Calculated properties

Al/Sc-terminated Al3Sc(111) with adsorbed CH2
functional: rev-vdW-DF2
minimum bond length from adsorbed-species carbon to surface aluminum: 2.10 Å
minimum bond length from adsorbed-species carbon to surface scandium: 2.23 Å
minimum bond length from adsorbed-species hydrogen to surface scandium: 2.14 Å
maximum C–H bond distance in the adsorbate: 1.12 Å

CH3C on Al-terminated RuAl(100)
functional: rev-vdW-DF2
minimum bond length from adsorbed-species carbon to surface aluminum: 1.96 Å
minimum bond length from adsorbed-species carbon to surface ruthenium: 2.50 Å
d_C–C of the adsorbed species: 1.51 Å
maximum C–H bond distance in the adsorbate: 1.12 Å

Al/Ni-terminated NiAl(110) with adsorbed CHCHCH
functional: rev-vdW-DF2
minimum bond length from adsorbed-species carbon to surface aluminum: 1.98 Å
minimum bond length from adsorbed-species carbon to surface nickel: 2.07 Å
C–H bond length in the adsorbate: 1.10 Å
d_C–C of the adsorbed species: 1.43 Å

star-C4 adsorbed on Al-terminated γ-TiAl(110), star-C4: three bare carbon atoms around a fourth
functional: rev-vdW-DF2
minimum bond length from adsorbed-species carbon to surface aluminum: 1.94 Å
minimum bond length from adsorbed-species carbon to surface titanium: 2.05 Å
d_C–C of the adsorbed species: 1.47 Å

CCHCHCHC on Al-terminated Al3Ta(110)
functional: rev-vdW-DF2
minimum bond length from adsorbed-species carbon to surface aluminum: 1.96 Å
minimum bond length from adsorbed-species carbon to surface tantalum: 2.24 Å
longest C–C bond in the adsorbed species: 1.41 Å
maximum C–H bond distance in the adsorbate: 1.10 Å

CH3CCH on Al-terminated θ-CuAl2(001)
functional: rev-vdW-DF2
minimum bond length from adsorbed-species carbon to surface aluminum: 2.03 Å
maximum C–H bond distance in the adsorbate: 1.11 Å
longest C–C bond in the adsorbed species: 1.50 Å

CH2 on an amorphous Al2O3 film surface with [OH] = 7.2 nm⁻², intact molecule, surface coverage 0.90 nm^-2
functional: r²SCAN+rVV10
remark: one small patch, and a learned potential made the glass; the surface is metastable, as it has a lower form; at best metastable, as a reacted form is lower in r2SCAN+rVV10; a bond of the surface opens
min. d(C–Al), adsorbate C to surface Al: 2.01 Å
min. d(C–O), adsorbate C to surface O: 1.50 Å
maximum adsorption-induced C–H bond length change: 0.017 Å

CH2NH2 on Al-terminated Al3Ti(110)
functional: rev-vdW-DF2
minimum bond length from adsorbed-species carbon to surface aluminum: 2.05 Å
minimum bond length from adsorbed-species nitrogen to surface aluminum: 2.03 Å
C–H bond length in the adsorbate: 1.10 Å
C–N bond length in the adsorbate: 1.51 Å
N–H bond length in the adsorbate: 1.03 Å